1. In<sub>2</sub>Ag<sub>3</sub>I<sub>5</sub> (C2/m): PET-MAD-S 1.6 (machine-learned potential) V/N 33 Å³ per atom
2. LaPtIn3 (I4mm), +2% biaxial strain in the (001) plane: PET-OMAD-S (machine-learned potential) (remark: doubtful: it relaxed to a cell whose proportions differ from the given one's by over 8%) V/N 25 Å³ per atom
3. BiMgCaBr (R-3m): rVV10 V/N 31 Å³ per atom
4. LaY2NC2 (P-3m1), +1% biaxial strain in the (0001) plane: DFT-PBEsol V/N 17 Å³ per atom
5. ZrHf<sub>2</sub>GeO<sub>8</sub> (C222): SCAN+rVV10 V/N 13 Å³ per atom
6. In<sub>4</sub>NP<sub>3</sub> (P3m1): GFN1-xTB (tight binding) V/N 24 Å³ per atom
7. ZnLiCsS<sub>2</sub> (I-4m2): DFT-HSE06 V/N 23 Å³ per atom
8. VMoB<sub>4</sub> (P6/mmm): DFT-PBEsol V/N 8 Å³ per atom
9. B<sub>6</sub>P<sub>2</sub>AsSb<sub>3</sub> (P3m1): r²SCAN+rVV10 V/N 15 Å³ per atom
10. FePTe (P2<sub>1</sub>/c): MACE-MPA-0 (machine-learned potential) V/N 16 Å³ per atom
11. Al<sub>2</sub>Hf<sub>5</sub> (C2/m), at p = 6 GPa: r²SCAN+rVV10 V/N 19 Å³ per atom
12. AlCd<sub>2</sub>AgSe<sub>4</sub> (I-4), at p = 2 GPa: DFT (LDA) V/N 25 Å³ per atom